First-principles data

The band of the Si-O stretch of OH bonded to Hf and Si (one mode per cell) at the reacting site before the step O-HfBr3* + H2O → O-HfBr2(OH)* + HBr (earlier: HfBr4 binds at O-H and loses Br as HBr) on α-cristobalite SiO2(101) surface with 4.9 single silanol groups per nm² (1.6 nm² per periodic cell) was studied in GGA-PBEsol, where its mean length of the stretching bonds equals 1.687 Å.